{"compound": "oxygen interstitial near the heterointerface of an amorphous ZrO₂ film on amorphous Al₂O₃", "system": "4.4 Å deep in a-ZrO₂ from interface 2, 2 O + 1 Zr bonded in charge state +2, 3 Zr bonded in charge state -2", "method": "DFT-HSE06", "remark": "one site in one model; includes a wider rearrangement of the stack; the defect moves or rebonds away from this site; its depth differs with its charge; this method missed its lab check", "(0/-2) charge transition level above the a-ZrO₂ VBM [eV]": 1.81, "CTL (0/-2) depth below the a-ZrO₂ CBM [eV]": 3.25, "(0/-2) charge transition level above the a-Al₂O₃ VBM [eV]": 1.43, "CTL (0/-2) depth below the a-Al₂O₃ CBM [eV]": 4.01}